PW91 predicts that the sodium bismuth sulfide NaBiS₂ [R-3m, No. 166] (+1.6% biaxial (0001) strain at constant perpendicular cell length) has a m_e* of 0.25 m_0.
AM05 predicts that Ga₃CdZn₂Sc₃O₁₂ [Cm, No. 8] has a computed energy gap of 2.33 eV.
RPBE gives Sc5GaN6 [C2/m] (on the lattice of Sc5InN6) a m_e* of 0.30 m_0.
mBJ predicts that the magnesium titanium tin oxide Mg₂TiSnO₆ [R3, No. 146] has a computed energy gap of 4.44 eV.
DFT (PBEsol) predicts that the yttrium scandium indium nitride YSc₂In₂N₅ [Immm, No. 71] (-1% (100) biaxial strain) has a lattice constant a of 3.306 Å, a b lattice parameter of 4.627 Å, a unit-cell edge length c of 15.99 Å, a mass density of 6.498 g/cm3, an average nearest-neighbor distance of 2.270 Å and a smallest first-neighbour distance of nitrogen of 2.236 Å.
DFT (PBE) gives the vanadium cobalt nickel silicide VCo₂NiSi₂ [Pmc2₁, No. 26] (+1.6% (001) biaxial strain) a lattice constant a of 3.645 Å, a b lattice parameter of 6.878 Å, a unit-cell edge length c of 5.723 Å, a mass density of 6.565 g/cm3, an average nearest-neighbor distance of 2.318 Å and a smallest first-neighbour distance of cobalt of 2.229 Å.
DFT (r2SCAN) predicts that theta-Ga₂Cu (-1.5% (001) biaxial strain) has a computed energy gap of 0.00 eV.
DFT (PBEsol) predicts that the Zr-Pt-Ni compound Zr₂PtNi [P4/mmm, No. 123] (remark: without LO-TO splitting) has a highest-frequency Γ mode without LO–TO splitting of 226 cm⁻¹.
PBE+D3(BJ) gives GeSSe [C2/m, No. 12] a lowest zone-center optical phonon frequency (negative if imaginary) of 80.94 cm⁻¹.
EAM (force field) gives the Ti-W-Al compound TiWAl₂ [I4/mmm, No. 139] a G_VRH of 24.45 GPa, an aggregate Young's modulus Y (VRH) of 68.44 GPa, an elastic constant C11 of 139.6 GPa, an elastic constant C12 of 130.8 GPa, an elastic constant C13 of 92.36 GPa and an elastic constant C33 of 128.9 GPa.
DFT (PBEsol) gives Sn₂Sb₂SeTe₄ [Cm, No. 8] a lattice constant a of 13.52 Å, a b lattice parameter of 6.113 Å, a unit-cell edge length c of 9.589 Å, a mass density of 6.285 g/cm3, an average nearest-neighbor distance of 2.916 Å and a conventional unit cell angle β of 134.5 °.
DFT (r2SCAN) gives SbTaCl₈ [P2/m, No. 10] (remark: doubtful) a directional harmonic mean hole mass ⟨1/m_h*⟩⁻¹ of 0.991 m_0.
DFT (r2SCAN) predicts that the barium strontium silicide Ba₂SrSi₆ [P-3m1, No. 164] has an electronic density of states near the Fermi level (within about 0.2 eV) of 0.286 states/eV per atom.
PET-OMat-S (machine-learned potential) gives the iridium palladium germanide IrPdGe₂ [P2₁, No. 4] a bulk modulus of 151 GPa.
DFT (PBE) predicts that the scandium aluminum gallium nitride Sc₄AlGaN₆ [C2, No. 5] (remark: without LO-TO splitting) has a highest-frequency Γ mode without LO–TO splitting of 650 cm⁻¹.
DFT (PBEsol) predicts that the Cd-Al compound CdAl₇ [P4/mmm, No. 123] has an electronic density of states near the Fermi level (within about 0.2 eV) of 0.420 states/eV per atom.
DFT (PBE) gives the cobalt nickel silicide Co₃Ni₂Si₁₀ [C2/m, No. 12] (under +0.75% shear between [010] and [001]) a computed energy gap of 0.00 eV.
DFT (PBEsol) predicts that the hafnium zirconium titanium oxide Hf₂ZrTiO₈ [Pm, No. 6] (remark: doubtful) has a m_e* of 3.13 m_0.
DFT (PBEsol) predicts that the titanium zirconium germanide TiZrGe [Cmcm, No. 63] (+1.2% (001) biaxial strain) has a longest center-to-vertex distance in the Ti coordination polyhedron of 3.395 Å and an ε_zz (z normal to the (001) plane) of -0.835 %.
DFT (PBEsol) predicts that the lead tin carbide PbSn₂C₃ [P3m1, No. 156] ([0001] axis strained uniaxially by -3%) has an average lateral strain of 0.558 %.
B3PW91 gives ordered Ge₀.₇₅Si₀.₂₅ [P3m1, No. 156] a computed direct band gap of 1.223 eV.
DFT (PBEsol) gives the magnesium cadmium zinc oxide MgCd₂ZnO₄ [Pm, No. 6] (+3.6% (001) biaxial strain) a longest center-to-vertex distance in the O coordination polyhedron of 2.225 Å and an ε_zz (z normal to the (001) plane) of -4.017 %.
DFT (PBEsol) predicts that the Pt-Pd-Au compound PtPdAu₂ [P2/m, No. 10] ([100] axis strained uniaxially by -0.75%) has a longest center-to-vertex distance in the Pd coordination polyhedron of 2.826 Å and an average lateral strain of 0.269 %.
SevenNet-0 (machine-learned potential) gives beta-Ge₃N₄ [P6₃/m, No. 176] (+1% (0001) biaxial strain) an elastic strain energy of 2.653 meV per atom and a mean in-plane stress (negative in compression) of 3.301 GPa.